## Sc2(SeO3)(SeO4)(TeO3) (space group No. 14), (001) slab
r2SCAN+rVV10 results
surface energy γ: 0.56 J m-2

## (110)-oriented TiB12 surface (space group No. 225)
r2SCAN+rVV10 results
work function φ: 4.48 eV

## As3TeSe2 (space group No. 164)
rev-vdW-DF2 results
calculated E_gap: 0.00 eV

## BiIrO4 (space group No. 14)
r2SCAN meta-GGA results
remark: the magnetic order is undecided
maximum on-site magnetic moment: 0.39 μ_B
saturation magnetic polarisation J_s: 0.00 T
unsigned degree of spin polarisation at E_F: 0.00 %
energy advantage of parallel spin alignment over the best alternative arrangement: -3 meV per magnetic atom

## AgMg2InTe4 (space group I-42m)
r2SCAN+rVV10 results
calculated minimum direct energy gap: 1.64 eV

## Sr6Cu3N5 (space group No. 105), Be_i
r2SCAN meta-GGA results
change in total magnetic moment of the cell on adding one Be atom: 0.00 μ_B

## CsCl-type LiMg
r2SCAN meta-GGA results
volume: 20.3 Å³ per atom

## La3Pd2Cu9 (space group No. 71)
r2SCAN meta-GGA results
ρ_calc: 8.28 g/cm3
signed distance to the hull of all other phases (positive above): 59 meV per atom
atomization energy per atom: 4.19 eV per atom
density of states at the Fermi energy: 0.38 per eV per atom

## (11-22)-oriented Mn2SbTe surface (space group No. 187)
RPBE results
nitrogen adsorption energy calculated with the RPBE functional: 0.57 eV

## Dy2CuGe4O12 (space group No. 2)
r2SCAN meta-GGA results
remark: 4f moments left out; the magnetic order is undecided
net spin moment: 0.05 μ_B/atom

## Cu2HgIn2S5 (space group No. 8)
HSE06 hybrid DFT results
calculated minimum direct energy gap: 0.80 eV
ρ_calc: 5.32 g/cm3
signed distance to the hull of all other phases (positive above): 10 meV per atom

## L12 ScGa3 (space group Pm-3m), (211) surface
r2SCAN meta-GGA results
work function φ: 4.00 eV

## AlCr4Te8 (space group F-43m), (100) surface
r2SCAN meta-GGA results
remark: on (100), nearest to Cr and Te
DFT-r2SCAN energy of side-by-side CH4 dissociation products: 1.99 eV

## tricalcium aluminate (Ca3Al2O6) (space group No. 4)
an optimally tuned hybrid results
calculated E_gap: 7.35 eV

## AgCd2AlTe4 (space group No. 82)
HSE06 hybrid DFT results
calculated E_gap: 1.70 eV

## two-layer pseudowollastonite (CaSiO3) (space group C2/c), (10-1) surface
r2SCAN meta-GGA results
electron affinity (semilocal DFT): 2.28 eV
ionisation energy I at the semilocal level: 7.74 eV

## CaIr4Zn8 (space group No. 139)
r2SCAN meta-GGA results
shear modulus: 61 GPa
modulus of elasticity: 158 GPa

## (110)-oriented Gd3GaN surface (space group No. 221)
r2SCAN meta-GGA results
surface energy γ: 1.13 J m-2

## Pd4CuGaP (space group P4/mmm), (112) surface
r2SCAN meta-GGA results
remark: on (112), with the saddle 0.29 eV below the gas
r²SCAN barrier height E_b for dissociative chemisorption of gaseous H2S: 0.00 eV

## CoIn11W12O48 (space group No. 65)
r2SCAN+U results
heat of formation: -2.05 eV per atom

## CoPt15Se16 (space group Fmmm)
r2SCAN meta-GGA results
remark: the magnetic order is undecided
maximum on-site magnetic moment: 1.15 μ_B
saturation magnetic polarisation J_s: 0.02 T
energy advantage of parallel spin alignment over the best alternative arrangement: -1 meV per magnetic atom

## (010)-oriented RbAuS3 surface (space group No. 15)
the study of adsorption in HSE06+D4 (starting from r2SCAN+rVV10's structures) results
CO adsorption energy (HSE06+D4): -0.17 eV

## MnFe2Co3 (space group P4/mmm)
OFR2 results
volume: 11.3 Å³ per atom

## (112)-oriented Mn2Ni5Ge surface (space group No. 123)
learned potential, on a structure that it relaxed and DFT didn't results
machine-learning force field (MLFF) adsorption energy ΔE_ads of O at a geometry relaxed only with the MLFF: -0.13 eV